Relaxed structures from a DFT study of interstitial O near the interface of orthorhombic Hf0.5Zr0.5O2(100) on amorphous SiO2

They can include metastable forms and reference structures, such as a clean host or a free molecule. Learned potentials proposed many of the starting structures, and made any amorphous part.

A periodic cell (Hf25O175Si37Zr25), relaxed in r2SCAN:
262
Lattice="11.3069 0 0 0.0483 11.343 0 0 0 25.8547" pbc="T T T"
O 11.066 10.296 0
O 6.726 1.197 0.098
O 2.91 5.991 0.131
O 4.94 7.688 0.233
O 9.321 1.887 0.265
O 5.06 4.274 0.297
O 0.372 6.792 0.343
O 7.257 8.896 0.293
O 2.317 10.836 0.334
Zr 2.364 1.728 0.93
Zr 9.191 4.157 0.928
Hf 1.168 4.988 1.008
Hf 3.522 9.256 1.023
Zr 11.292 8.635 1.176
Zr 6.749 10.815 1.224
Hf 6.065 2.946 1.274
Zr 4.66 5.883 1.323
Hf 10.412 0.605 1.448
O 4.26 0.783 1.412
Hf 8.25 7.431 1.395
O 8.71 10.775 1.746
O 10.945 3.692 1.826
O 4.231 2.156 1.924
O 6.621 6.247 1.852
O 1.86 8.424 1.871
O 7.728 3.382 2.404
O 5.389 10.028 2.443
O 0.907 1.054 2.456
O 1.986 3.372 2.486
O 3.111 5.552 2.589
O 8.922 5.637 2.577
O 9.939 7.943 2.551
O 6.435 1.109 2.696
O 4.157 7.882 2.652
O 10.994 10.239 2.677
O 5.294 4.17 2.942
O 0.691 6.123 2.954
O 9.758 1.635 3.104
O 7.532 8.567 3.054
O 2.985 10.663 3.071
Zr 4.574 0.472 3.606
Zr 0.247 2.853 3.63
Zr 7.085 5.17 3.643
Zr 2.412 7.326 3.626
Zr 9.232 9.688 3.728
Hf 7.921 1.824 4.014
Hf 3.415 4.065 3.988
Hf 10.305 6.319 4.02
Hf 5.661 8.583 3.972
Hf 1.224 10.872 3.994
O 3.479 1.957 4.471
O 10.328 4.251 4.517
O 5.814 6.535 4.479
O 1.208 8.78 4.484
O 8.052 11.112 4.505
O 0.491 1.283 5.038
O 7.286 3.575 5.034
O 5.047 10.359 5.033
O 2.764 5.801 5.093
O 9.567 8.098 5.07
O 1.679 3.554 5.24
O 8.469 5.842 5.226
O 6.178 1.311 5.33
O 3.932 8.087 5.261
O 10.696 10.388 5.273
O 4.674 4.24 5.696
O 0.189 6.526 5.727
O 6.945 8.827 5.694
O 2.437 11.068 5.735
O 9.148 2.018 5.752
Zr 2.304 1.798 6.295
Zr 9.1 4.088 6.298
Zr 4.569 6.342 6.279
Zr 0.065 8.637 6.28
Zr 6.842 10.909 6.299
Hf 10.356 0.642 6.616
Hf 8.114 7.436 6.6
Hf 3.641 9.682 6.619
Hf 5.848 2.888 6.659
Hf 1.359 5.131 6.655
O 6.424 6.232 7.105
O 1.922 8.554 7.126
O 4.136 1.738 7.19
O 10.945 3.974 7.163
O 8.673 10.835 7.167
O 0.815 1.135 7.612
O 9.886 7.96 7.65
O 7.614 3.44 7.717
O 3.136 5.66 7.687
O 5.397 10.241 7.669
O 8.776 5.696 7.846
O 11.029 10.225 7.832
O 1.989 3.395 7.948
O 4.274 7.984 7.867
O 6.525 1.164 7.985
O 7.507 8.565 8.336
O 9.755 1.76 8.425
O 5.228 3.962 8.421
O 0.748 6.263 8.35
O 3.057 10.822 8.384
Zr 6.937 5.23 8.918
Zr 2.498 7.439 8.884
Zr 9.209 9.75 8.896
Zr 4.742 0.648 8.976
Zr 0.172 2.895 8.962
Hf 10.206 6.435 9.186
Hf 1.209 10.841 9.151
Hf 5.693 8.716 9.298
Hf 7.925 1.94 9.358
Hf 3.417 4.048 9.357
O 1.201 8.78 9.648
O 5.689 6.619 9.686
O 10.298 4.369 9.822
O 3.52 1.978 9.995
O 8.27 11.288 9.97
O 0.618 1.224 10.127
O 9.602 8.171 10.241
O 2.724 5.835 10.264
O 5.144 10.472 10.274
O 7.294 3.716 10.42
O 8.405 5.995 10.408
O 10.705 10.397 10.371
O 6.18 1.469 10.645
O 1.593 3.559 10.639
O 3.886 8.216 10.551
O 7.018 8.964 10.948
O 11.309 6.564 11.024
O 4.654 4.306 11.062
O 2.251 10.848 11.133
O 9.16 2.221 11.152
Zr 2.176 1.565 11.531
Zr 9.038 4.298 11.505
Zr 4.454 6.417 11.46
Zr 0.14 8.685 11.455
Hf 10.004 0.433 11.68
Zr 6.743 10.975 11.698
Hf 8.24 7.579 11.844
Hf 1.231 5.286 11.863
Hf 5.903 3.06 12.127
O 6.388 6.399 12.164
O 1.836 8.242 12.296
Hf 3.361 9.525 12.315
O 10.866 4.012 12.521
O 0.269 1.5 12.632
O 8.474 11.127 12.601
O 3.006 5.826 12.851
O 9.894 8.208 12.891
O 3.476 1.002 12.978
O 8.782 5.831 13.006
O 10.988 10.353 12.956
O 5.173 10.4 13.111
O 6.089 1.283 13.162
O 7.45 3.831 13.242
O 4.618 7.768 13.193
O 1.899 3.293 13.278
Si 0.284 2.897 13.423
O 7.295 8.317 13.537
O 4.537 3.438 13.598
Si 6.111 7.267 13.579
Si 4.795 0.516 13.804
O 0.794 5.871 13.789
Si 10.341 9.303 14.027
Si 7.814 5.176 14.158
O 2.705 9.881 14.178
Si 2.272 6.139 14.34
Si 3.162 3.523 14.402
O 6.492 6.051 14.628
O 0.308 8.735 14.83
O 11.053 2.72 14.886
O 9.207 9.622 15.135
O 2.884 4.9 15.193
O 2.538 7.459 15.207
Si 1.879 8.946 15.188
O 4.75 0.672 15.431
O 2.854 2.359 15.492
O 8.696 4.986 15.495
O 0.364 0.298 15.966
Si 11.078 1.778 16.197
Si 4.09 1.832 16.39
O 9.521 7.359 16.448
O 9.522 1.592 16.587
O 5.054 3.145 16.556
Si 9.217 8.951 16.625
Si 9.416 5.771 16.728
O 1.791 9.565 16.705
O 10.813 5.013 17.053
Si 0.547 10.505 17.143
O 0.562 2.633 17.32
O 7.498 3.062 17.341
O 7.79 9.151 17.419
O 10.454 9.689 17.396
Si 6.038 3.568 17.77
O 3.659 1.404 17.901
Si 8.714 2.162 17.86
Si 11.097 3.812 18.121
O 8.637 5.565 18.114
O 6.093 5.146 18.157
O 0.793 0.009 18.493
O 8.118 0.905 18.665
O 9.749 3.09 18.708
Si 7.092 8.911 18.891
Si 7.338 5.802 19.006
O 5.563 2.734 19.072
O 5.484 9.082 19.193
O 0.684 4.338 19.332
O 7.309 7.374 19.286
Si 4.243 1.848 19.369
O 1.307 6.913 19.689
O 7.834 9.928 19.905
Si 8.464 0.043 19.981
Si 0.333 10.968 19.979
O 0.603 9.396 20.08
O 4.685 0.528 20.166
O 10.085 11.246 20.153
O 3.298 2.669 20.419
O 7.478 5.055 20.424
Si 1.171 5.447 20.369
O 3.122 8.727 20.429
Si 1.583 8.244 20.579
Si 4.727 8.804 20.623
O 2.626 5.102 20.953
O 1.029 0.489 21.105
O 7.932 0.872 21.234
O 5.081 4.386 21.221
O 5.253 7.456 21.356
Si 3.574 3.917 21.456
O 0.171 5.544 21.645
Si 4.681 0.161 21.749
Si 6.592 4.62 21.701
O 5.095 9.941 21.724
O 1.102 7.946 22.102
O 7.218 3.251 22.261
O 3.253 0.387 22.413
Si 7.23 1.656 22.418
Si 1.683 0.673 22.556
O 5.735 1.066 22.578
O 6.539 5.77 22.843
Si 0.472 6.624 22.822
Si 5.51 7.024 22.901
O 3.395 3.67 23.057
O 1.401 2.152 23.156
O 4.119 6.682 23.632
O 1.139 10.941 23.632
O 8.132 1.393 23.745
O 10.435 6.795 23.69
O 1.639 6.176 23.832
O 6.213 8.213 23.774
Si 2.514 2.852 24.153
Si 2.847 6.915 24.635
O 3.286 1.692 24.96
O 2.659 8.444 25.136
Si 7.98 1.953 25.226
Si 1.027 11.094 25.22
Si 10.24 6.46 25.28
Si 5.899 8.7 25.266
O 1.906 3.563 25.532
O 10.745 4.814 25.52
O 7.552 3.48 25.557
O 5.196 10.126 25.607
O 0.55 1.234 25.77
O 8.691 5.926 25.822
O 9.711 8.012 25.846

A periodic cell (Hf25O175Si37Zr25), relaxed in r2SCAN:
262
Lattice="11.3069 0 0 0.0483 11.343 0 0 0 25.8547" pbc="T T T"
O 11.185 10.322 0.024
O 9.426 2.019 0.248
O 2.866 5.985 0.18
O 4.907 7.58 0.203
O 0.304 6.822 0.334
O 7.137 8.871 0.251
O 6.947 1.257 0.352
O 4.924 4.139 0.37
O 2.454 10.924 0.374
Zr 2.427 1.881 0.947
Zr 9.119 4.194 0.947
Hf 1.073 4.999 0.923
Hf 3.486 9.27 1.071
Zr 11.268 8.662 1.176
Zr 4.643 5.819 1.325
Zr 6.888 10.761 1.288
Hf 10.485 0.672 1.421
Hf 5.926 2.811 1.373
Hf 8.211 7.465 1.4
O 8.876 10.773 1.712
O 4.257 1.656 1.78
O 10.923 3.749 1.836
O 6.585 6.269 1.877
O 1.827 8.449 1.895
O 5.251 10.086 2.244
O 2.031 3.447 2.427
O 7.691 3.36 2.431
O 0.947 1.133 2.459
O 8.882 5.673 2.586
O 9.898 7.973 2.553
O 3.198 5.609 2.69
O 4.135 7.925 2.659
O 11.069 10.27 2.688
O 6.466 1.025 2.797
O 0.697 6.152 2.945
O 7.474 8.795 2.931
O 5.286 4.096 2.989
O 2.988 10.736 3.016
O 9.791 1.664 3.101
Zr 4.562 0.521 3.588
Zr 0.265 2.897 3.616
Zr 2.402 7.343 3.641
Zr 7.068 5.158 3.659
Zr 9.298 9.748 3.72
Hf 5.641 8.619 3.915
Hf 7.952 1.849 4.029
Hf 3.43 4.107 4.033
Hf 10.307 6.339 4.017
Hf 1.251 10.924 3.993
O 3.502 2.014 4.45
O 10.327 4.279 4.514
O 5.83 6.578 4.465
O 1.247 8.831 4.511
O 8.124 11.144 4.527
O 0.51 1.322 5.035
O 5.085 10.359 4.973
O 7.296 3.594 5.063
O 2.755 5.843 5.145
O 9.577 8.132 5.051
O 1.683 3.587 5.235
O 8.472 5.867 5.224
O 3.947 8.115 5.257
O 10.727 10.421 5.278
O 6.204 1.324 5.365
O 6.966 8.837 5.65
O 4.696 4.285 5.714
O 0.19 6.553 5.721
O 2.497 11.12 5.711
O 9.175 2.055 5.761
Zr 2.312 1.834 6.294
Zr 9.112 4.119 6.307
Zr 4.581 6.384 6.288
Zr 0.081 8.661 6.281
Zr 6.865 10.909 6.28
Hf 10.368 0.67 6.618
Hf 8.122 7.464 6.588
Hf 3.656 9.705 6.604
Hf 5.867 2.906 6.671
Hf 1.369 5.165 6.673
O 6.437 6.261 7.109
O 1.937 8.588 7.132
O 4.141 1.773 7.19
O 10.955 4.002 7.169
O 8.686 10.866 7.174
O 0.833 1.156 7.603
O 9.892 7.984 7.645
O 5.403 10.266 7.638
O 7.632 3.461 7.729
O 3.156 5.685 7.709
O 8.785 5.72 7.848
O 11.042 10.247 7.832
O 1.997 3.423 7.949
O 4.287 8.009 7.863
O 6.533 1.187 7.999
O 0.756 6.296 8.35
O 7.513 8.603 8.319
O 9.771 1.778 8.432
O 5.242 3.982 8.432
O 3.068 10.842 8.376
Zr 6.946 5.25 8.923
Zr 2.515 7.462 8.892
Zr 9.225 9.771 8.893
Zr 4.748 0.672 8.968
Zr 0.182 2.914 8.966
Hf 10.211 6.455 9.188
Hf 1.224 10.853 9.151
Hf 5.706 8.734 9.291
Hf 7.934 1.958 9.362
Hf 3.429 4.071 9.363
O 1.206 8.793 9.649
O 5.696 6.64 9.687
O 10.31 4.386 9.829
O 3.531 1.998 10
O 8.289 11.305 9.981
O 0.638 1.241 10.117
O 9.607 8.187 10.239
O 2.726 5.855 10.273
O 5.164 10.491 10.252
O 7.303 3.733 10.423
O 8.413 6.01 10.409
O 10.717 10.412 10.372
O 3.895 8.237 10.549
O 6.19 1.486 10.648
O 1.601 3.573 10.648
O 7.026 8.974 10.944
O 11.309 6.573 11.03
O 4.664 4.327 11.065
O 2.255 10.857 11.127
O 9.167 2.233 11.159
Zr 2.178 1.579 11.53
Zr 9.045 4.309 11.508
Zr 4.455 6.435 11.465
Zr 0.146 8.697 11.456
Hf 9.996 0.437 11.682
Zr 6.752 10.987 11.69
Hf 8.244 7.591 11.846
Hf 1.229 5.292 11.873
Hf 5.904 3.067 12.125
O 6.392 6.41 12.164
O 1.844 8.244 12.289
Hf 3.361 9.539 12.312
O 10.863 4.013 12.542
O 0.267 1.501 12.623
O 8.474 11.13 12.612
O 3.012 5.819 12.855
O 9.901 8.21 12.892
O 3.475 0.985 12.971
O 8.783 5.839 13.007
O 10.99 10.355 12.96
O 5.183 10.398 13.092
O 6.09 1.286 13.156
O 7.448 3.837 13.239
O 4.621 7.772 13.196
O 1.886 3.283 13.295
Si 0.27 2.884 13.438
O 7.299 8.325 13.54
O 4.524 3.422 13.59
Si 6.115 7.275 13.581
Si 4.8 0.509 13.791
O 0.801 5.87 13.8
Si 10.354 9.3 14.032
Si 7.814 5.179 14.156
O 2.716 9.877 14.178
Si 2.284 6.126 14.345
Si 3.157 3.505 14.407
O 6.497 6.057 14.629
O 0.325 8.725 14.822
O 11.014 2.667 14.89
O 9.225 9.609 15.148
O 2.887 4.883 15.2
O 2.56 7.448 15.204
Si 1.896 8.931 15.182
O 4.753 0.649 15.417
O 2.846 2.333 15.487
O 8.7 4.972 15.486
O 0.369 0.268 15.98
Si 11.055 1.735 16.213
Si 4.085 1.799 16.377
O 9.54 7.337 16.445
O 5.04 3.12 16.541
O 9.51 1.516 16.639
Si 9.24 8.928 16.634
Si 9.421 5.75 16.723
O 1.818 9.537 16.701
O 10.812 4.984 17.052
Si 0.577 10.472 17.151
O 0.538 2.6 17.328
O 7.489 3.027 17.318
O 7.811 9.119 17.429
O 10.483 9.655 17.405
Si 6.029 3.533 17.754
O 3.66 1.344 17.878
Si 8.688 2.13 17.885
Si 11.076 3.784 18.126
O 6.088 5.11 18.148
O 8.631 5.542 18.099
O 0.911 11.297 18.504
O 8.053 0.928 18.747
O 9.723 3.074 18.712
Si 7.101 8.874 18.896
O 5.553 2.681 19.042
Si 7.333 5.766 18.996
O 5.489 9.03 19.187
Si 4.244 1.784 19.346
O 0.648 4.304 19.348
O 7.315 7.336 19.293
O 1.28 6.874 19.695
O 7.834 9.896 19.91
Si 8.47 0.008 20.006
Si 0.346 10.924 19.972
O 10.099 11.226 20.05
O 4.707 0.471 20.144
O 0.578 9.348 20.099
O 3.269 2.595 20.38
O 7.474 5.006 20.407
Si 1.155 5.409 20.378
O 3.111 8.687 20.4
Si 1.575 8.204 20.58
Si 4.716 8.741 20.607
O 2.627 5.053 20.909
O 1.006 0.428 21.132
O 5.074 4.274 21.136
O 5.209 7.369 21.327
O 8.035 0.744 21.351
Si 3.56 3.851 21.402
Si 6.573 4.509 21.649
Si 4.701 0.1 21.728
O 0.181 5.508 21.675
O 5.087 9.87 21.716
O 1.13 7.904 22.114
O 7.238 3.158 22.193
O 3.276 0.371 22.378
Si 7.256 1.577 22.456
Si 1.709 0.639 22.554
O 5.758 0.996 22.55
O 6.445 5.618 22.82
Si 0.463 6.605 22.841
Si 5.461 6.901 22.86
O 3.392 3.657 23.009
O 1.414 2.125 23.129
O 4.064 6.679 23.634
O 10.408 6.823 23.679
O 6.288 8.014 23.723
O 1.233 10.921 23.671
O 8.092 1.391 23.832
O 1.597 6.151 23.887
Si 2.511 2.856 24.118
Si 2.809 6.911 24.674
O 3.314 1.75 24.962
O 2.586 8.427 25.178
Si 5.867 8.515 25.173
O 4.852 9.836 25.188
Si 8.027 2.025 25.288
Si 10.174 6.509 25.268
Si 1.156 11.124 25.255
O 5.719 10.997 25.418
O 1.861 3.603 25.462
O 10.668 4.848 25.505
O 7.522 3.533 25.576
O 0.628 1.255 25.77
O 8.634 5.98 25.825
O 9.655 8.069 25.843

A periodic cell (Hf25O175Si37Zr25, charge +1, net moment 1 μB), relaxed in r2SCAN:
262
Lattice="11.3069 0 0 0.0483 11.343 0 0 0 25.8547" pbc="T T T"
O 11.126 10.366 0.035
O 6.752 1.011 0.21
O 2.863 6.116 0.176
O 4.912 7.922 0.216
O 7.189 9.051 0.208
O 9.297 1.91 0.292
O 0.276 6.825 0.32
O 4.879 4.206 0.437
O 2.375 10.979 0.397
Zr 2.421 1.921 0.942
Zr 9.088 4.151 0.923
Hf 1.054 5.008 0.907
Zr 11.26 8.677 1.154
Hf 3.451 9.346 1.16
Zr 4.619 5.949 1.289
Hf 5.896 2.829 1.365
Hf 8.216 7.472 1.4
Hf 10.509 0.7 1.464
Zr 6.974 10.758 1.476
O 4.247 1.637 1.774
O 10.899 3.728 1.804
O 6.558 6.33 1.848
O 8.896 10.793 1.819
O 1.803 8.459 1.905
O 5.283 10.112 2.318
O 7.696 3.365 2.42
O 2.022 3.49 2.405
O 0.971 1.158 2.477
O 9.903 7.988 2.545
O 8.865 5.689 2.557
O 3.255 5.626 2.685
O 4.117 7.951 2.666
O 11.092 10.282 2.691
O 6.482 1.068 2.784
O 0.706 6.135 2.931
O 7.476 8.835 2.898
O 5.317 4.044 3.022
O 3.002 10.727 3
O 9.806 1.686 3.127
Zr 4.573 0.543 3.619
Zr 0.278 2.92 3.627
Zr 7.061 5.157 3.655
Zr 2.389 7.339 3.66
Zr 9.339 9.749 3.768
Hf 5.642 8.62 3.946
Hf 3.451 4.117 4.03
Hf 10.307 6.335 4.013
Hf 1.266 10.937 4.008
Hf 7.97 1.876 4.052
O 3.488 2.024 4.434
O 10.321 4.286 4.5
O 5.835 6.579 4.452
O 1.263 8.843 4.516
O 8.121 11.153 4.512
O 0.512 1.338 5.041
O 5.085 10.37 4.99
O 7.306 3.613 5.067
O 2.765 5.848 5.138
O 9.593 8.127 5.053
O 1.691 3.601 5.226
O 8.479 5.876 5.212
O 6.2 1.336 5.347
O 3.961 8.119 5.264
O 10.745 10.427 5.285
O 6.985 8.845 5.63
O 4.696 4.288 5.715
O 0.21 6.558 5.696
O 2.515 11.134 5.702
O 9.173 2.062 5.772
Zr 2.313 1.85 6.305
Zr 9.113 4.134 6.321
Zr 4.584 6.386 6.305
Zr 0.095 8.66 6.3
Zr 6.87 10.924 6.288
Hf 10.374 0.682 6.637
Hf 8.127 7.466 6.597
Hf 3.664 9.714 6.619
Hf 5.869 2.914 6.681
Hf 1.376 5.172 6.678
O 6.444 6.264 7.101
O 1.947 8.594 7.132
O 4.148 1.775 7.181
O 10.963 4.007 7.159
O 8.695 10.864 7.162
O 0.846 1.16 7.607
O 9.901 7.985 7.641
O 5.416 10.269 7.639
O 7.638 3.467 7.729
O 3.161 5.693 7.707
O 8.789 5.727 7.844
O 11.048 10.253 7.836
O 2.004 3.431 7.944
O 4.293 8.014 7.867
O 6.541 1.193 7.987
O 0.76 6.307 8.339
O 7.518 8.603 8.31
O 9.78 1.78 8.429
O 5.246 3.984 8.429
O 3.076 10.845 8.374
Zr 6.952 5.252 8.934
Zr 2.526 7.467 8.906
Zr 9.228 9.773 8.9
Zr 4.759 0.676 8.975
Zr 0.191 2.92 8.974
Hf 10.219 6.456 9.194
Hf 1.233 10.855 9.162
Hf 5.714 8.735 9.3
Hf 7.942 1.96 9.37
Hf 3.435 4.071 9.376
O 1.211 8.796 9.647
O 5.701 6.64 9.685
O 10.312 4.387 9.819
O 3.535 1.998 9.996
O 8.288 11.305 9.968
O 0.642 1.246 10.119
O 9.613 8.19 10.235
O 5.173 10.495 10.248
O 2.732 5.859 10.274
O 7.309 3.735 10.421
O 8.419 6.011 10.409
O 10.721 10.416 10.375
O 6.196 1.488 10.643
O 1.61 3.579 10.642
O 3.904 8.24 10.552
O 7.036 8.976 10.937
O 11.316 6.574 11.025
O 4.669 4.328 11.066
O 2.256 10.856 11.131
O 9.175 2.233 11.154
Zr 2.186 1.579 11.537
Zr 9.05 4.311 11.513
Zr 4.459 6.438 11.475
Zr 0.15 8.699 11.461
Hf 10.011 0.44 11.691
Zr 6.755 10.987 11.694
Hf 1.238 5.301 11.881
Hf 8.25 7.591 11.851
Hf 5.909 3.068 12.136
O 6.396 6.413 12.165
O 1.848 8.238 12.286
Hf 3.359 9.538 12.335
O 10.876 4.017 12.526
O 0.28 1.504 12.624
O 8.48 11.133 12.604
O 3.021 5.825 12.864
O 9.909 8.206 12.888
O 3.482 0.978 12.97
O 8.789 5.838 13.008
O 10.993 10.351 12.964
O 5.189 10.394 13.092
O 6.094 1.283 13.156
O 7.457 3.837 13.237
O 4.626 7.775 13.203
O 1.899 3.289 13.288
Si 0.282 2.894 13.432
O 7.303 8.329 13.534
O 4.533 3.422 13.594
Si 6.122 7.276 13.586
Si 4.806 0.504 13.796
O 0.809 5.87 13.805
Si 10.355 9.293 14.035
Si 7.824 5.177 14.162
O 2.711 9.872 14.193
Si 3.165 3.506 14.412
Si 2.29 6.129 14.359
O 6.508 6.06 14.631
O 0.324 8.719 14.828
O 11.019 2.688 14.879
O 9.213 9.589 15.138
O 2.895 4.883 15.206
O 2.557 7.451 15.222
Si 1.889 8.934 15.206
O 4.748 0.634 15.419
O 2.85 2.328 15.481
O 8.709 4.96 15.489
O 0.367 0.27 15.943
Si 11.068 1.743 16.192
Si 4.074 1.778 16.382
O 9.531 7.325 16.466
O 9.524 1.521 16.611
O 5.042 3.085 16.567
Si 9.223 8.917 16.629
Si 9.424 5.735 16.734
O 1.793 9.553 16.72
O 10.822 4.984 17.066
Si 0.542 10.494 17.139
O 0.559 2.607 17.302
O 7.493 2.966 17.353
O 7.788 9.105 17.411
O 10.454 9.668 17.395
Si 6.033 3.466 17.787
O 3.627 1.315 17.876
Si 8.721 2.091 17.887
Si 11.092 3.77 18.124
O 8.627 5.488 18.101
O 6.087 5.038 18.198
O 0.765 0.035 18.473
O 8.15 0.852 18.739
O 9.75 3.042 18.712
Si 7.101 8.836 18.882
Si 7.339 5.723 19.007
O 5.557 2.582 19.057
O 5.493 8.99 19.201
Si 4.214 1.731 19.349
O 7.315 7.297 19.262
O 0.657 4.276 19.36
O 1.275 6.851 19.685
O 7.85 9.836 19.904
O 0.708 9.371 19.972
Si 0.368 10.931 19.96
Si 8.547 11.281 20.018
O 4.621 0.401 20.151
O 10.117 11.124 20.187
O 3.262 2.567 20.388
O 7.498 5.013 20.446
Si 1.165 5.39 20.376
Si 1.589 8.186 20.548
O 3.153 8.585 20.459
Si 4.753 8.686 20.629
O 2.646 5.048 20.894
O 1.059 0.431 21.107
O 5.089 4.241 21.083
O 7.993 0.686 21.332
Si 3.575 3.84 21.377
O 5.289 7.333 21.363
Si 6.572 4.465 21.643
Si 4.679 0.051 21.735
O 0.209 5.497 21.689
O 5.113 9.831 21.73
O 1.032 7.956 22.061
O 7.245 3.113 22.172
O 3.273 0.289 22.447
Si 7.237 1.536 22.431
O 5.727 0.982 22.537
Si 1.714 0.64 22.551
Si 0.44 6.641 22.817
O 6.39 5.506 22.87
Si 5.504 6.852 22.892
O 3.426 3.683 22.997
O 1.453 2.14 23.113
O 4.105 6.794 23.701
O 10.385 6.811 23.669
O 1.164 10.965 23.676
O 8.06 1.339 23.817
O 6.446 7.876 23.763
O 1.61 6.272 23.864
Si 2.535 2.892 24.1
O 5.344 10.095 24.519
Si 2.793 7.042 24.669
O 3.327 1.798 24.973
Si 5.986 8.599 25.091
O 2.578 8.559 25.185
Si 7.912 1.877 25.303
Si 10.145 6.491 25.252
Si 1.088 11.176 25.255
O 1.876 3.663 25.432
O 10.647 4.837 25.493
O 4.725 10.688 25.541
O 7.397 3.381 25.64
O 0.587 1.317 25.782
O 8.601 5.952 25.812
O 9.623 8.055 25.835
